| formula | symmetry | system | functional | remark | result |
|---|---|---|---|---|---|
| amorphous In-Ga-Zn-O (In:Ga:Zn = 2:1:3) | - | O atom (bonded to 1 In and 3 Zn; 3.08 Å from the defect) at interstitial H (charge -1; as a hydroxyl; nearest metals Zn at 2.3 Å, Zn at 2.3 Å, Zn at 2.5 Å, Zn at 2.6 Å and Zn at 2.8 Å) | DFT-r2SCAN | such values missed their lab check; a learned potential made the glass; metals trap two of the electrons, and in HSE06 such forms are almost never as stable as charge +1; includes a lasting rearrangement of the glass | nuclear quadrupole coupling constant C_Q of ¹⁷O 1.29 MHz; quadrupolar asymmetry parameter ηQ 0.50 |
| initially bare CoSi2(111), ending in a Si-Co-Si trilayer, after adsorbing 0.9 I per nm² | - | reaction HI(g) → I(surface) + 1/2 H2(g), 1.10 nm² cell | rev-vdW-DF2//r2SCAN+rVV10 | not checked against measurements | average reaction energy from zero to this coverage -1.44 eV |
| the second transition state in the aqueous cleavage of the Si-N bond of Si(OH)3-NHSiH3 (a cluster model of silicon nitride) by OH⁻ | - | 1 further explicit water, etchant at 1 mol/L, associative path; at this point: H transfer | ωB97M-V/SMD//B3LYP-D4 | - | bond order (Wiberg) of the Si–N linkage to the departing fragment 0.46; charge of the central Si in Knizia's intrinsic atomic orbital scheme 1.84 e; IAO partial charge of the leaving nitrogen atom -1.04 e |
| zirconium disilicide | Cmcm | vacancy-assisted Au migration, replacing Zr, paired with a vacancy on the Zr sublattice, axis lengths c < a < b | optB86b-vdW on r2SCAN geometries | not checked against measurements | binding energy of the solute–vacancy pair (positive values mean binding) 0.11 eV |
| clean Cu(110) | - | etch step CHF3(g) → CHF2 (on 2 Cu) + F (on 2 Cu) (CHF3 breaking its C-F bond), 1.08 nm² surface cell | r2SCAN+rVV10 | not checked against measurements | intrinsic barrier from the adsorbed state 1.40 eV; transition state energy with respect to the separated reactants 1.13 eV; Eb,rev 1.80 eV; maximum energy climb along the reaction path, from any state to a later one 1.40 eV |
| C on Ga's site with added H near the interface of Al2O3 on cation-terminated In0.5Ga0.5As(001) | - | d = 2.9 Å into In0.5Ga0.5As, measured from interface 1 (Al2O3 on the upper, cation-terminated (001) face of In0.5Ga0.5As) | DFT-HSE06 | one site in one model | net spin magnetic moment in charge state -1 1 μ_B; largest local magnetic moment by Hirshfeld analysis, on As, charge state -1 0.21 μ_B |
| borosilicate glass with an atomic ratio B:Si = 4:15 (modeled as Si30B8O72) | - | reaction Si-O + HCl → Si-Cl + H-O of one molecule with one Si-O bond, at one 1.62 Å bond in a linkage with Si–O–B angle 136°, chosen for a low saddle-point energy, nearest neighbours 4 O for the attacked Si and 1 B plus 1 Si for the leaving O | PBE0-D3(BJ) on r2SCAN+rVV10 geometries | barely checked against measurements; the glass is a bond-switching model; probably about 0.2 eV too low, to judge by coupled cluster on molecules | ΔE‡ (relative to the separated gas molecule and glass) 0.78 eV; transition-state energy above the molecule's lowest state beside the bond 1.07 eV |
| Ti on W's site in free-standing monolayer WSe2 (2H) under 2% biaxial tension | - | - | rev-vdW-DF2 | a lower bound, as the guest's own compounds aren't counted; not checked against measurements | formation energy of the neutral defect (W-rich, Ti from hcp Ti) -0.86 eV; formation energy of the neutral defect (Se-rich, Ti from hcp Ti) -2.31 eV |
| isolated slab with 6 metal-atom layers built from bulk P42/nmc ZrO2 in the (101) orientation | - | indexed on a 3.6 × 3.6 × 5.2 Å cell, clean surfaces, 1 Sn substituting for Zr per 45 Å² cell, dopants in the central layers | LDA on r2SCAN+rVV10 geometries | not checked against measurements | solution energy (taking up rutile SnO2 and giving off monoclinic ZrO2) 0.359 eV per Sn; magnitude of the doping-induced change in the vacuum-level step 0.02 eV |
| clean GaN(0001)-(2×2) with Ga adatoms | - | reaction SiH2Cl2(g) → SiH2Cl* + Cl* (dissociative adsorption; SiH2Cl goes to the Ga adatom and Cl to the Ga rest atom) at an adatom and the nearest rest atom (bare Ga and bare Ga), 1.05 nm² surface cell | r2SCAN+rVV10 | not checked against measurements | reactant adsorption energy (negative if bound) -0.66 eV; best-site reaction energy, separated reactants to product (best of the sites found) -2.20 eV |
| MoO2Br2 adsorbed on NH-precovered Mo(321) with 12.6 NH per nm² | - | surface cell area 1.11 nm² | rev-vdW-DF2 | this method missed its lab check on clean surfaces; it may split as it lands; a ligand has nearly left the adsorbed molecule; an adsorbed state may be short-lived | change in adsorption energy relative to the clean surface (positive = weaker binding) 2.83 eV |
| the aqueous cleavage of the Si-Si bond of Si(SiH3)2(OH)-SiH3 (a cluster model of silicon) by OH⁻ | - | no further explicit waters, etchant at 1 mol/L, associative path | LC-ωPBE-D3(BJ)/SMD//B3LYP-D4 | this method missed its lab check; with so few waters the separated reactants lie too high, so the etchant seems too reactive | Gibbs free energy of association of the separated reactants into the reactant complex at 25 °C -49.5 kJ/mol; ΔG at 25 °C from the separated reactants to the first transition state (Si–O bond formation with hydrogen transfer) 12.7 kJ/mol; relative Gibbs energy of intermediate 1 (adduct, 25 °C, separated reactants = 0) -30.1 kJ/mol; relative Gibbs energy of TS2 (Si-Si cleavage, 25 °C, separated reactants = 0) -12.7 kJ/mol; second-intermediate free energy referenced to the free reactants (bond broken, entering group bonded to the centre, 25 °C) -31.5 kJ/mol; relative Gibbs energy of the third transition state (hydrogen transfer, 25 °C, separated reactants = 0) -27.2 kJ/mol |
| bare θ-TaN(0001), ending in Ta | - | Cl atom (in Cl2Mo; bonded to Mo) of reacted MoCl5 (split into Cl2Mo (on Ta) and 3 × Cl (on Ta)), areal coverage of 1.12 per square nanometer | r2SCAN+rVV10 | the surface is metastable, as it has a lower form; other products may be lower | bond length d(Cl-Mo) 2.31 Å; vertical offset Δz from the highest non-H atom of the pre-adsorption surface 4.0 Å |
| Mo(OH)Cl4* + H* → MoCl4* + H2O* on the Mo/N-terminated β-Mo2N(001) surface | - | - | r2SCAN+rVV10//rev-vdW-DF2 | this method puts whole depositions too far uphill; may include the slab's own magnetism | reaction energy for separately adsorbed reactants and products 0.30 eV |
| aluminum nitride | P6_3mc | Al-site C at an a-type TED, Burgers vector 1/3⟨11-20⟩, line along [0001], glide plane (1-100), core structure: 4 ring, one defect per 10.0 Å of line | DFT-r2SCAN | - | d_min(C–X) in bulk, X = any neighboring atom, charge state +1 1.57 Å; Löwdin atomic charge on C in the bulk (q = +1) 0.46 e |
| step in which adsorbed Al(CH3)2 and adsorbed NiCl2 react to give adsorbed Al(CH3)2Cl and adsorbed NiCl on Al-terminated NiAl(100) | - | - | optB88-vdW//rev-vdW-DF2 | the same calculation in rev-vdW-DF2 missed its lab check; close to its periodic image, so may depend on the cell's size; further bonds break past the saddle | E_act vs. separately adsorbed reactants 0.40 eV |
| RhAl | Pm-3m | I migration by the interstitial mechanism, under 1 bar of I2, as if the solution stayed dilute and no compound formed | r2SCAN + harmonic transition-state theory | not checked against measurements; the small cell strains the interstitial, raising its energy; the small cell strains the saddle, raising its energy | log₁₀ of the permeability Φ (atoms m⁻¹ s⁻¹) at 100 °C -162.3; log₁₀ of the permeability Φ (atoms m⁻¹ s⁻¹) at 400 °C -82.3; log₁₀ of the permeability Φ (atoms m⁻¹ s⁻¹) at 800 °C -45.2 |
| Hf2Si2O5N2 in non-crystalline form | - | reaction Si-O + HBr → Si-Br + H-O of one molecule with one Si-O bond, at one 1.6 Å bond picked for a low transition state and for a low product, with the attacked Si bonded to 3 O and 1 N, and the leaving O to 1 Si and 1 Hf at an angle of 137° to the bond | PBE0-D3(BJ) on r2SCAN+rVV10 geometries | a learned potential made the glass | calculated Γ-point band gap of the cell before the molecule is introduced 4.96 eV; calculated zone-centre energy gap of the cell before the neighbouring molecule reacts 4.98 eV |
| germanium | Fd-3m | Ag on an interstitial site at the Shockley partial with a 30° angle between Burgers vector and dislocation line, Burgers vector 1/6⟨112⟩, line along ⟨110⟩, glide plane (111), core structure: glide set, with its core atoms paired along the line, one defect per 16.1 Å of line | dielectric-dependent r2SCAN hybrid on r2SCAN geometries | the same calculation in r2SCAN missed its lab check in Si; an electronic state is unsure | binding energy to the dislocation in charge state +1 (positive = attractive) 1.14 eV |
| gold | - | substitutional Be | DFT-PBEsol | this method missed its lab check | formation energy change ΔE_form for a -1.5% hydrostatic change in cell volume -90 meV; formation energy change ΔE_form for a +1.5% hydrostatic change in cell volume 76 meV; ΔEf at +2% biaxial strain in the (111) plane, lowest-energy defect orientation 12 meV; formation energy at -1% strain under [100] uniaxial stress relative to the unstrained crystal, energetically most favourable orientation -13 meV; formation energy at +1% strain under [100] uniaxial stress relative to the unstrained crystal, energetically most favourable orientation -11 meV |
| bilayer of ZrSSe (Se-Zr-S from the bottom) on GaSe sliding from AbbA BaC to AbbA CbA stacking | - | stacking listed bottom to top, anions in uppercase, layers strained to a common in-plane lattice constant | optB86b-vdW | not checked against measurements; sensitive to the choice of valence shells | interlayer binding energy (in AbbA CbA stacking) 21.05 meV/Å²; sliding barrier out of AbbA CbA stacking 25.60 meV per unit cell; sliding barrier per area (out of AbbA CbA stacking) 2.112 meV/Å²; interlayer sliding barrier out of the AbbA BaC stacking 6.97 meV per unit cell; peak interlayer shear stress (out of AbbA CbA stacking) 433 MPa |
| a-HfO2 with OH coverage of 6.7 nm⁻² | - | surface O atom (bonded to 2 H and Hf; donating an H bond to O; 1.2 Å below the adsorbate-free surface's top heavy atom) beside reacted GeCl4 (split into Cl3Ge (on O) and Cl (on Hf)), areal coverage of 0.84 per square nanometer | PBEsol ΔSCF on r2SCAN+rVV10 geometries | its lab check passed, but had no case like this; one small patch, and a learned potential made the glass; other products may be lower | O 1s core ionization energy (relative to the vacuum level of the surface with no adsorbate, calibrated using one experimental peak) 537.97 eV; O 1s relative binding energy (substrate line set to zero) 3.46 eV |
| amorphous In-Ga-Zn-O (In:Ga:Zn = 1:4:1) | - | 14 O atoms (those within 4 Å of the defect) at an O vacancy holding one H (charge -1; as H on metal; the missing O was bonded to 2 Ga and 1 Zn; nearest metals Ga at 1.5 Å, Ga at 1.5 Å, Zn at 2.1 Å, Zn at 3.5 Å and Zn at 3.6 Å) | DFT-r2SCAN | not checked against measurements; a learned potential made the glass; metals trap two of the electrons, and in HSE06 such forms are almost never as stable as charge +1; without the cell's charged background, about 0.2 eV higher per unit of positive charge | initial-state ⟨EB(defect) − EB(no defect)⟩ for the O 1s level of the same atoms -0.14 eV |
| single H substituting for one O in amorphous In–W oxide of composition In:W = 14:1 | - | EF = CBM, chemical-potential references ½O2, ½H2 | HISS | a learned potential made the glass; not checked against measurements; single trapped electrons weren't searched, and may be lower in hybrids | standard deviation of the formation energy over sites, charge state +1 0.42 eV |